Computed values

DFT (r2SCAN) predicts that Y₄RuNi₃ (space group I4/mmm) (-0.75% biaxial strain in the (001) plane) has an out-of-plane strain normal to (001) of 0.660 %.
DFT (r2SCAN) gives LaBi₂O₄Cl (space group P4/mmm) (-0.5% biaxial strain in the (001) plane) an out-of-plane strain normal to (001) of 0.373 %.
DFT (PBEsol) predicts that InCuFe2S4 (space group I-42m) (+0.75% biaxial strain in the (001) plane) has an out-of-plane strain normal to (001) of -1.121 %.
DFT (PBEsol) predicts that STO (SrTiO₃) (space group I4/m) (-2% biaxial strain in the (001) plane) has an out-of-plane strain normal to (001) of 1.125 %.
DFT (r2SCAN) predicts that K₂BaPtO₄ (space group I-4m2) (+1% biaxial strain in the (001) plane) has an out-of-plane strain normal to (001) of -0.680 %.
DFT (r2SCAN) predicts that KAu₂P (space group I-42d) (+1.5% biaxial strain in the (001) plane) has an out-of-plane strain normal to (001) of -1.076 %.
DFT (r2SCAN) predicts that ZrSnSi₂O₈ (space group I-4) (+3% biaxial strain in the (001) plane) has an out-of-plane strain normal to (001) of -2.979 %.
DFT (PBEsol) predicts that WFe₂Ni (space group P4/mmm) (+0.8% biaxial strain in the (001) plane) has an out-of-plane strain normal to (001) of -1.038 %.
DFT (r2SCAN) gives LiNbPt2 (space group P4/mmm) (-1% biaxial strain in the (001) plane) an out-of-plane strain normal to (001) of 1.360 %.
DFT (r2SCAN) gives NbCo₄Al₃ (space group I4/mmm) (+2% biaxial strain in the (001) plane) an out-of-plane strain normal to (001) of -1.546 %.
DFT (PBEsol) gives EuSrTi₂O₆ (space group I-42m) (-1.5% biaxial strain in the (001) plane) an out-of-plane strain normal to (001) of 1.141 %.
DFT (PBEsol) predicts that CuAu-ordered InGaP₂ (space group P-4m2) (+2.4% biaxial strain in the (001) plane) has an out-of-plane strain normal to (001) of -2.447 %.
DFT (r2SCAN) gives LaNiRhSn2 (space group P4/nmm) (-4.5% biaxial strain in the (001) plane) an out-of-plane strain normal to (001) of 5.508 %.
DFT (r2SCAN) predicts that ScTiPd₆ (space group P4/mmm) (+1% biaxial strain in the (001) plane) has an out-of-plane strain normal to (001) of -1.289 %.
DFT (r2SCAN) predicts that Rb2Cu2TiS4 (space group P42/mcm) (+0.5% biaxial strain in the (001) plane) has an out-of-plane strain normal to (001) of -0.388 %.
DFT (PBEsol) gives NdNi₄Cu (space group Cmmm) (-0.75% biaxial strain in the (001) plane) an out-of-plane strain normal to (001) of 0.448 %.